DFT results

CaCoPdGe2 [I-4m2]; PET-OMat-S (machine-learned potential); lowest optical phonon frequency at Γ (imaginary shown as negative) 102.6 cm-1
rhombohedral Ag2RhCl6 [R-3]; DFT (LDA); lowest optical phonon frequency at Γ (imaginary shown as negative) 40.73 cm-1
hexagonal Ni2AuIn [P6mm]; DFT (PBEsol); lowest optical phonon frequency at Γ (imaginary shown as negative) 34.75 cm-1
cubic Fr2KAlCl6 [Fm-3m]; PET-MAD-S 1.6 (machine-learned potential); lowest optical phonon frequency at Γ (imaginary shown as negative) 37.19 cm-1
hexagonal TiIr3 [P63/mmc]; PET-MAD-S 1.6 (machine-learned potential); lowest optical phonon frequency at Γ (imaginary shown as negative) 95.62 cm-1
HfZrAuAg [P4mm]; PET-OMAD-S (machine-learned potential); lowest optical phonon frequency at Γ (imaginary shown as negative) 111.4 cm-1
orthorhombic Ca6PdAu5 [Cmmm]; DFT (PBEsol); lowest optical phonon frequency at Γ (imaginary shown as negative) 28.88 cm-1
orthorhombic AgSbS [Pnma]; DFT (PBEsol); lowest optical phonon frequency at Γ (imaginary shown as negative) 18.66 cm-1
trigonal Au7Ag2 [P-31m]; SevenNet-l3i5 (machine-learned potential); lowest optical phonon frequency at Γ (imaginary shown as negative) 36.24 cm-1
rhombohedral Na4AgI5 [R-3m]; DFT (PBEsol); lowest optical phonon frequency at Γ (imaginary shown as negative) 27.43 cm-1
tetragonal Nb5In [P4/mmm]; DFT (PBEsol); lowest optical phonon frequency at Γ (imaginary shown as negative) 88.54 cm-1
rhombohedral Sc2InS [R3m]; MACE-MPA-0 (machine-learned potential); lowest optical phonon frequency at Γ (imaginary shown as negative) 83.05 cm-1
tetragonal Sc6RuCo [I4/mmm]; DFT (PBEsol); lowest optical phonon frequency at Γ (imaginary shown as negative) 123.4 cm-1
tetragonal Ca5Au4Ge [P4/mmm]; PET-OMAD-S (machine-learned potential); lowest optical phonon frequency at Γ (imaginary shown as negative) 33.40 cm-1
Ag2CuAl2 [R3m]; DFT (PBEsol); lowest optical phonon frequency at Γ (imaginary shown as negative) 58.09 cm-1
TaMoN [R3m]; DFT (PBEsol); lowest optical phonon frequency at Γ (imaginary shown as negative) 109.7 cm-1
orthorhombic HfRuSi [Pnma]; PET-OMAD-S (machine-learned potential); lowest optical phonon frequency at Γ (imaginary shown as negative) 88.28 cm-1
Tl2GeF6 [Fm-3m]; PET-MAD-S 1.6 (machine-learned potential); lowest optical phonon frequency at Γ (imaginary shown as negative) 46.87 cm-1
tetragonal Cs2ReFBr5 [I4mm]; SevenNet-l3i5 (machine-learned potential) (remark: not the ground state); lowest optical phonon frequency at Γ (imaginary shown as negative) -30.00 cm-1
orthorhombic Mg2Ir3Zn3 [Amm2]; MACE-MPA-0 (machine-learned potential); lowest optical phonon frequency at Γ (imaginary shown as negative) 64.10 cm-1
BiGaSnTe [R3m]; DFT (LDA); lowest optical phonon frequency at Γ (imaginary shown as negative) 34.80 cm-1
orthorhombic Mg5TiIr6 [Immm]; DFT (PBEsol); lowest optical phonon frequency at Γ (imaginary shown as negative) 63.77 cm-1
monoclinic Co2SnGe [P21/c]; DFT (r2SCAN); lowest optical phonon frequency at Γ (imaginary shown as negative) 91.07 cm-1
orthorhombic MgZnSe2 [Pmc21]; DFT (PBEsol); lowest optical phonon frequency at Γ (imaginary shown as negative) 47.45 cm-1
V2Pd2C [R-3m]; PET-MAD-S 1.6 (machine-learned potential); lowest optical phonon frequency at Γ (imaginary shown as negative) 71.75 cm-1
trigonal CdZn3Se2Te2 [P3m1]; DFT (PBEsol); lowest optical phonon frequency at Γ (imaginary shown as negative) 27.34 cm-1
monoclinic Ca3Ni2Ga3 [C2/m]; DFT (PBEsol); lowest optical phonon frequency at Γ (imaginary shown as negative) 27.86 cm-1
tetragonal Ti2Ir [I4/mmm]; DFT (PBEsol); lowest optical phonon frequency at Γ (imaginary shown as negative) 178.4 cm-1
monoclinic HfNbNiSi2 [C2/m]; MACE-MPA-0 (machine-learned potential); lowest optical phonon frequency at Γ (imaginary shown as negative) 89.27 cm-1
rhombohedral Sr3Ni3Ga4 [R3m]; DFT (PBEsol); lowest optical phonon frequency at Γ (imaginary shown as negative) 80.10 cm-1
triclinic Ti2TaNb3 [P-1]; PET-OMat-S (machine-learned potential); lowest optical phonon frequency at Γ (imaginary shown as negative) 75.01 cm-1
trigonal Nb3CrAl2C2 [P3m1]; DFT (PBEsol); lowest optical phonon frequency at Γ (imaginary shown as negative) 88.32 cm-1